First-principles data

Ca2Co3Pt (R-3m) was studied in DFT-HSE06 (remark: doubtful: the run may have ended in a false, metastable or unconverged electronic or spin state), where its density of states N(E) averaged over approximately E_F ± 0.2 eV equals 0.395 states/eV per atom, its spin polarization ratio near the Fermi energy equals -49.51 % and its maximum site-projected spin moment equals 2.004 Bohr magnetons.
CrMn2Ru (Fm-3m) (in the CrMn2Ni lattice) was studied in PBEsol+SOC (remark: doubtful: a control may not isolate what it is meant to, or may not be quite as described), where its density of states N(E) averaged over approximately E_F ± 0.2 eV equals 0.734 states/eV per atom, its maximum site-projected spin moment equals 2.925 Bohr magnetons and its highest atom-resolved orbital moment m_L in absolute value equals 0.028 Bohr magnetons.
Within DFT-PBEsol, Hf3TiO8 (Immm) (in the Hf3SiO8 lattice) is found to have a direction-averaged optical dielectric constant of 5.475 and a long-wavelength index of refraction (isotropic average) of 2.340.
Within DFT-PBEsol, La2Ag2SiZn (P3m1) (in the La2Ag2SiSn lattice) is found to have a c-axis resistivity–mean free path product of 11.57 10⁻¹⁶ Ω m².
Within DD-RSH-CAM, Cs2Bi2O5 (P1) is found to have a calculated band-gap energy of 3.8 eV.
CuSn2 (R-3m) (in the AuSn2 lattice) was studied in LDA+SOC (remark: doubtful), where its ⟨v_F⟩ equals 9.012 10⁵ m/s.
Within PET-OMat-S+D3(BJ) (machine-learned potential), GeSbSe3 (R-3) (uniaxially strained by -0.5% along [1-100]) is found to have a wavenumber of the lowest-lying optical phonon at the Brillouin zone centre (negative if imaginary) of 35.78 cm^-1.
Within PET-OMat-S+D3(BJ) (machine-learned potential), CuAu-I ordered InGaAs2 (P-4m2) (+2% uniaxial strain along [001]) is found to have an average volume per atom of 26 Å3/atom.
La2PtMgN (P4/mmm) was studied in DFT-r2SCAN, where its calculated band-gap energy equals 0.0 eV.
Within MACE-MPA-0 (machine-learned potential), TaPd2In (P4/mmm) is found to have an enthalpy of formation of -0.4 eV atom⁻¹.
Within DFT-r2SCAN, Lu2S3 (C2/c) is found to have a wavenumber of the lowest-lying optical phonon at the Brillouin zone centre (negative if imaginary) of 70.94 cm^-1, an average lattice thermal conductivity at 300 K of 4.296 W m-1 K-1 and an orientation-averaged phonon thermal conductivity at 300 K for isotopically pure material of 4.312 W m-1 K-1.
Within MACE-MPA-0 (machine-learned potential), Sr2Si3GeO10 (P-1) is found to have an average volume per atom of 11 Å3/atom.
TaWNb2C4 (Pmm2) was studied in PET-OMat-S (machine-learned potential), where its enthalpy of formation equals -0.2 eV atom⁻¹.
Experiment gives ZnSeO4 (phase not stated) a formation enthalpy of -674 kJ/mol. ZnSeO4 (I41/a) was studied in rVV10, where its enthalpy of formation equals -0.9 eV atom⁻¹.
Sc3In2YN6 (P-3m1) was studied in DFT-PBEsol (remark: doubtful: two programs disagree under PBEsol), where its lattice thermal conductivity in the c direction at 300 K equals 6.864 W m-1 K-1.
Ir7In (Fm-3m) was studied in DFT-r2SCAN, where its room-temperature resistivity equals 9 uOhm cm.